First-principles data

According to r2SCAN, a Ga atom (bonded to 4 O; 3.16 Å from the defect) at an O vacancy with one H 2.9 Å away (charge -1; as H on metal; the missing O was bonded to 1 In, 1 Ga and 2 Zn; the metals nearest to the vacant site are Ga at 1.7 Å, In at 1.9 Å, Zn at 2.2 Å, Zn at 2.3 Å and In at 3.6 Å) in amorphous oxide with a metal composition of In:Ga:Zn = 3:2:1 (remark: not checked against measurements; a learned potential made the glass; it may ionize in a larger cell; metals trap two of the electrons, and in HSE06 such forms are almost never as stable as charge +1; without the cell's charged background, about 0.2 eV higher per unit of positive charge; with the core hole its sign may differ) has a Ga 1s XPS binding energy shift (initial-state approximation) referenced to the mean of all Ga sites in the defect-free film of 0.34 eV and a Ga 1s binding energy shift without final-state effects, relative to the same atom in the absence of the defect of -0.11 eV.
At the r2SCAN level, a Ga atom (bonded to 4 O; 2.55 Å from the defect) at interstitial H (charge -1; as a hydroxyl; nearest metals Ga at 2.6 Å, Ga at 2.7 Å, In at 2.9 Å, Ga at 3.0 Å and Ga at 3.4 Å) in non-crystalline InGaZnO4 (remark: not checked against measurements; a learned potential made the glass; metals trap two of the electrons, and in HSE06 such forms are almost never as stable as charge +1; includes a lasting rearrangement of the glass; without the cell's charged background, about 0.2 eV higher per unit of positive charge; with the core hole its sign may differ) shows a Ga 1s XPS binding energy shift (initial-state approximation) referenced to the mean of all Ga sites in the defect-free film of 0.11 eV and a Ga 1s binding energy shift without final-state effects, relative to the same atom in the absence of the defect of 0.36 eV.
At the r2SCAN level, a Ga atom (bonded to 4 O; 3.16 Å from the defect) at interstitial H (charge -1; as H on metal; nearest metals Zn at 1.7 Å, Zn at 1.8 Å, Ga at 3.0 Å, Ga at 3.1 Å and Ga at 3.1 Å) in amorphous Ga-Zn oxide (Ga:Zn = 1:1) (remark: not checked against measurements; a learned potential made the glass; usually not the lowest form at this charge; without the cell's charged background, about 0.2 eV higher per unit of positive charge; with the core hole its sign may differ) shows a Ga 1s XPS binding energy shift (initial-state approximation) referenced to the mean of all Ga sites in the defect-free film of -0.61 eV and a Ga 1s binding energy shift without final-state effects, relative to the same atom in the absence of the defect of -0.17 eV.
According to r2SCAN, a Ga atom (bonded to 5 O; 3.90 Å from the defect) at an O vacancy (charge 0; the missing O was bonded to 3 In; nearest metals In at 1.7 Å, In at 2.0 Å, In at 2.2 Å, In at 3.2 Å and In at 3.3 Å) in amorphous In-Ga-O with In:Ga = 2:1 (remark: not checked against measurements; a learned potential made the glass; with the core hole its sign may differ) has a Ga 1s XPS binding energy shift (initial-state approximation) referenced to the mean of all Ga sites in the defect-free film of 0.13 eV and a Ga 1s binding energy shift without final-state effects, relative to the same atom in the absence of the defect of 0.10 eV.
According to r2SCAN, a Ga atom (bonded to 4 O; 3.96 Å from the defect) at interstitial H (charge -1; as a hydroxyl; nearest metals Ga at 2.6 Å, Ga at 2.6 Å, Ga at 2.8 Å, Ga at 3.4 Å and Zn at 3.4 Å) in amorphous oxide with a metal composition of In:Ga:Zn = 2:3:1 (remark: not checked against measurements; a learned potential made the glass; it may ionize in a larger cell; metals trap two of the electrons, and in HSE06 such forms are almost never as stable as charge +1; without the cell's charged background, about 0.2 eV higher per unit of positive charge; with the core hole its sign may differ) has a Ga 1s XPS binding energy shift (initial-state approximation) referenced to the mean of all Ga sites in the defect-free film of -0.27 eV and a Ga 1s binding energy shift without final-state effects, relative to the same atom in the absence of the defect of 0.06 eV.
At the r2SCAN level, a Ga atom (bonded to 4 O; 2.54 Å from the defect) at an O vacancy with one H 2.4 Å away (charge -1; as H on metal; the missing O was bonded to 4 Zn; the metals nearest to the vacant site are Zn at 1.6 Å, Zn at 1.6 Å, Zn at 1.8 Å, Zn at 2.3 Å and Zn at 3.2 Å) in amorphous Ga-Zn oxide (Ga:Zn = 1:5) (remark: not checked against measurements; a learned potential made the glass; the structure isn't a minimum in HSE06; it may ionize in a larger cell; metals trap two of the electrons, and in HSE06 such forms are almost never as stable as charge +1; without the cell's charged background, about 0.2 eV higher per unit of positive charge; with the core hole its sign may differ) shows a Ga 1s XPS binding energy shift (initial-state approximation) referenced to the mean of all Ga sites in the defect-free film of 0.10 eV and a Ga 1s binding energy shift without final-state effects, relative to the same atom in the absence of the defect of -0.19 eV.
At the r2SCAN level, a Ga atom (bonded to 4 O and 1 H; to 4 O without the defect; 1.76 Å from the defect) at interstitial H (charge -1; as H on metal; nearest metals Ga at 1.7 Å, Ga at 1.8 Å, Ga at 2.6 Å, Zn at 2.7 Å and In at 3.1 Å) in amorphous oxide with a metal composition of In:Ga:Zn = 1:4:1 (remark: not checked against measurements; a learned potential made the glass; usually not the lowest form at this charge; without the cell's charged background, about 0.2 eV higher per unit of positive charge; with the core hole its sign may differ) shows a Ga 1s XPS binding energy shift (initial-state approximation) referenced to the mean of all Ga sites in the defect-free film of 0.22 eV and a Ga 1s binding energy shift without final-state effects, relative to the same atom in the absence of the defect of -0.12 eV.
According to r2SCAN, a Ga atom (bonded to 6 O; 3.91 Å from the defect) at an O vacancy (charge +2; the missing O was bonded to 3 Ga; nearest metals Ga at 1.6 Å, Ga at 2.1 Å, Ga at 2.2 Å, Ga at 3.1 Å and Ga at 3.3 Å) in non-crystalline Ga2O3 (remark: not checked against measurements; a learned potential made the glass; includes a lasting rearrangement of the glass; without the cell's charged background, about 0.2 eV higher per unit of positive charge; with the core hole its sign may differ) has a Ga 1s XPS binding energy shift (initial-state approximation) referenced to the mean of all Ga sites in the defect-free film of -0.32 eV and a Ga 1s binding energy shift without final-state effects, relative to the same atom in the absence of the defect of 0.02 eV.